Calculated properties

r2SCAN+rVV10 gives PtRhSeBr<sub>5</sub> in P-1, #2 a mean electron effective mass of 0.96 electron masses. r²SCAN gives V<sub>2</sub>MoO<sub>8</sub> in P1, #1 a calculated band gap of 1.7 eV. r²SCAN gives Li2O in Fm-3m a net magnetic moment of 0.0 μB per atom. r2SCAN+rVV10 gives sodium orthothiostannate in P-42<sub>1</sub>c, #114 a volume of 23 Å³ per atom. r²SCAN gives SrPd<sub>2</sub>Ga in R-3m, #166 a share of sunlight that a flat surface absorbs of 35 %, a plasmonic quality −ε1/ε2 at 800 nm of 2.18, a reflectance at 800 nm of 75 %, a transmittance of daylight through a film 10 nm thick of 48 % and a contrast of the reflectance between polarisations at 800 nm of 43 points. PBEsol predicts that SrCo2P2 in I4/mmm (wavelength: 633, thickness: 10) has a least plasma energy over polarisations of 3.38 eV, a ratio of the second-greatest to the greatest of the three principal plasma energies of 1, a reflectance at 633 nm of 49 %, a plasmonic quality −ε1/ε2 at 633 nm of 0.11, a lightness L* of 73 and a redness a* of 0.00. r²SCAN predicts that kyanite-type Al<sub>2</sub>GeO<sub>5</sub> has a formation energy of -2.8 eV per atom. r²SCAN gives niobium gallium carbide MAX phase in P6<sub>3</sub>/mmc, #194 a net magnetic moment of 0.0 μB per atom.